## ZnGa2S2TeSe (P1, #1)
TASK results
conduction-band effective mass: 0.31 mₑ

## Hf2ZrS4Se2 (C2, #5), two-dimensional structure, 2 ML
HSE06+D3 results
remark: doubtful
conduction-band effective mass: 0.43 mₑ

## K2Rb3AuO2Te (Pmm2, #25)
r²SCAN results
remark: doubtful
conduction-band effective mass: 0.96 mₑ

## BiSbSeTe2 (Cm, #8)
r2SCAN+D4 results
conduction-band effective mass: 0.10 mₑ

## Zn3P2O8 (P-1, #2)
r2SCAN+D3(BJ) results
conduction-band effective mass: 0.43 mₑ

## RbSc5Te8 (C2/m, #12)
r²SCAN results
remark: doubtful
conduction-band effective mass: 0.55 mₑ

## Pb2Sn2Se3Te (Amm2, #38)
rVV10 results
remark: doubtful: the gap is so narrow that the bands may be inverted
conduction-band effective mass: 0.16 mₑ

## Pb4SeTe3 (P-1, #2)
PBEsol results
remark: doubtful
conduction-band effective mass: 0.12 mₑ

## Ga2SeS (Pm, #6), two-dimensional structure, number of layers: 1
r2SCAN+rVV10 results
remark: doubtful
conduction-band effective mass: 0.45 mₑ

## InGaSe2 (Pmma, #51), two-dimensional structure, 2 ML
r2SCAN+D4 results
conduction-band effective mass: 0.17 mₑ

## CaOCl (C2/m, #12), two-dimensional structure, 3 ML
r2SCAN+D3(BJ)-ATM results
remark: doubtful
conduction-band effective mass: 0.85 mₑ

## PbBiPO5 (P-1, #2)
r²SCAN results
conduction-band effective mass: 0.69 mₑ

## W3Mo2S7Se3 (Cm, #8)
optB88-vdW results
conduction-band effective mass: 0.69 mₑ

## NbCoGe (F-43m)
r²SCAN results
conduction-band effective mass: 1.67 mₑ

## Mg2CdHgSeTe3 (Pm, #6)
vdW-DF3-opt2 results
conduction-band effective mass: 0.10 mₑ

## CsRbAuCl (R3m)
r²SCAN results
conduction-band effective mass: 0.46 mₑ

## Zn2ZrTi2SnO10 (Cm, #8)
BLYP results
conduction-band effective mass: 3.97 mₑ

## Ra2CaWO6 (Fm-3m, #225)
PBEsol results
conduction-band effective mass: 0.74 mₑ

## Hf2PtSe4Te2 (Cm)
TASK results
remark: doubtful
conduction-band effective mass: 1.85 mₑ

## WMo4S10 (Cm, #8), two-dimensional structure, number of layers: 1
HSE06+D3(BJ) results
conduction-band effective mass: 0.37 mₑ

## SnCl2 (tin(II) chloride) (C2/m, #12), two-dimensional structure, 2 ML
LDA results
conduction-band effective mass: 0.60 mₑ

## Ti3Ni4Bi4 (I-42m, #121)
r²SCAN results
conduction-band effective mass: 1.34 mₑ

## Al7P4As3 (R3)
vdW-DF2 results
conduction-band effective mass: 0.36 mₑ

## MgAg2SiTe3S (Cm)
PBEsol results
conduction-band effective mass: 0.12 mₑ

## Sr3In2As4 (C2/m)
r²SCAN results
conduction-band effective mass: 0.35 mₑ

## FrAgS (Cmcm, #63)
HSE06 results
conduction-band effective mass: 0.37 mₑ

## Ca2MgO3 (P-3m1)
TASK results
conduction-band effective mass: 0.73 mₑ

## W2SeTe3 (Cm, #8)
r2SCAN+SOC results
conduction-band effective mass: 0.53 mₑ

## K2HgCl4 (C2/m, #12)
SCAN+rVV10 results
conduction-band effective mass: 0.50 mₑ

## CsAlH2 (Cmcm, #63)
PBEsol results
conduction-band effective mass: 0.29 mₑ

## Cs4Rb4TeSe3 (I4mm, #107)
r²SCAN results
conduction-band effective mass: 0.34 mₑ

## GeBiSbTe4 (Cm, #8)
r2SCAN+rVV10 results
conduction-band effective mass: 0.25 mₑ